DFT results

When the reaction MoO2Cl2 → MoO2Cl* + Cl* at a full inhibitor layer of (dimethylamino)trimethylsilane (bound by SiMe3(NMe2) + H* → SiC3H9* + C2H7N; 2.5 per nm²) on amorphous HfO2 with 6.7×10¹⁴ OH/cm² (1.19 nm² supercell, gas pressure 10 Pa) is calculated with transition-state theory on HSE06-D3(BJ)//r²SCAN+rVV10 (remark: not checked against measurements; one patch of a glass that a learned potential made; with estimated vibrations), the log10 of the forward rate constant from the adsorbed state (s⁻¹) at 400 °C is 2.8.
We ran transition-state theory on optB88-vdW//r²SCAN+rVV10 on the reaction Mo(CO)3(cht·H)* + H2 → Mo(CO)2(cht·H)(H2)* + CO on amorphous SiO2 with 4.1 OH per nm², carrying the product of O-H* + Mo(cht)(CO)3 → O-Mo(CO)3(cht·H)* (1.45 nm² supercell, gas pressure 10 Pa) (remark: not checked against measurements; from a constrained structure, not a true saddle; one patch of a glass that a learned potential made; the slab has a lower form; with estimated vibrations) and found that its log10 of the forward rate constant from the adsorbed state (s⁻¹) at 250 °C is -1.8.
When the reaction Mo(CO)6 → MoC6O6(NH2)* (in which the surface's Si-N bond parts, with what it took from the surface in brackets) at a full inhibitor layer of butanoic acid (bound by nPrCOOH + NH2* → C4H7O2* + NH3; 4.3 per nm²) on amorphous Si3N4 film surface with NH2 and NH site densities of 4.3 and 4.3 nm⁻², respectively (1.16 nm² supercell, gas pressure 10 Pa) is calculated with transition-state theory on HSE06-D3(BJ)//r²SCAN+rVV10 (remark: not checked against measurements; an unconfirmed saddle; its edge-sharing tetrahedra may be unusually reactive; one patch of a glass that a learned potential made; the slab has a lower form; with estimated vibrations), the log10 of the forward rate constant from the adsorbed state (s⁻¹) at 250 °C is -10.9.
We ran transition-state theory on HSE06-D3(BJ)//r²SCAN+rVV10 on the reaction O-H* + MoO2Cl2 → O-MoO2Cl* + HCl at a full inhibitor layer of isopropanol (bound by iPrOH + OH* → C3H7O* + H2O; 3.6 per nm²), less one molecule per cell, on amorphous Al2O3 with 7.2×10¹⁴ OH/cm² (1.11 nm² supercell, gas pressure 10 Pa) (remark: not checked against measurements; one patch of a glass that a learned potential made; the slab has a lower form; with estimated vibrations) and found that its log10 of the forward rate constant from the adsorbed state (s⁻¹) at 400 °C is 5.1.
When the reaction Mo(CO)5* + H2 → MoH(CO)5* + H* (with that H on an atom that held the fragment) on TiN(111), with a full layer of O in the places of the next N, and H on one O in three, carrying the product of Mo(CO)6 → Mo(CO)5* + CO (0.93 nm² supercell, gas pressure 10 Pa) is calculated with transition-state theory on rev-vdW-DF2//r²SCAN+rVV10 (remark: not checked against measurements; the precursor's own reaction is doubtful; the saddle may be that of another motion; with estimated vibrations), the log10 of the forward rate constant from the adsorbed state (s⁻¹) at 250 °C is 6.5.
When the reaction [C4H9S]* + HfCp(OMe)3 → OMe* + [C4H9S]Hf(C5H5)(OMe)2 (HfCp(OMe)3 = (cyclopentadienyl)trimethoxohafnium) at a full inhibitor layer of butanethiol (bound by BuSH → C4H9S* + ½ H2; 5.7 per nm²), less one molecule per cell, on bare (0001) face of ruthenium (1.57 nm² supercell, gas pressure 10 Pa) is calculated with transition-state theory on rev-vdW-DF2//r²SCAN+rVV10 (remark: not checked against measurements; from a constrained structure, not a true saddle; the true top may be higher; with estimated vibrations), the log10 of the forward rate constant from the adsorbed state (s⁻¹) at 250 °C is -21.1.
When the reaction CoCp2 → C10H9Co* + H* (by C-H scission; CoCp2 = bis(cyclopentadienyl)cobalt) at a full inhibitor layer of butanethiol (bound by BuSH → C4H9S* + ½ H2; 6.1 per nm²) on bare Cu(111) (1.48 nm² cell, gas at 10 Pa) is calculated with transition-state theory on rev-vdW-DF2//r²SCAN+rVV10 (remark: not checked against measurements; a structure isn't fully relaxed; a surface atom is drawn up, over an unknown barrier; from a constrained structure, not a true saddle; includes a rearrangement of the surface; the inhibitors move aside, over an unknown barrier; with estimated vibrations), the log10 of the forward rate constant from the adsorbed state (s⁻¹) at 250 °C is -26.0.
When the reaction [C3H8N]* + HfCl4 → Cl* + [C3H8N]HfCl3* at a full inhibitor layer of trimethylamine (bound by NMe3 → C3H8N* + ½ H2; 3.4 per nm²) on bare (110) face of tungsten (1.48 nm² supercell, gas pressure 10 Pa) is calculated with transition-state theory on optB88-vdW//r²SCAN+rVV10 (remark: not checked against measurements; includes a rearrangement of the surface; the top may be a constrained point on the way into the layer; with estimated vibrations), the log10 of the forward rate constant from the adsorbed state (s⁻¹) at 250 °C is 7.3.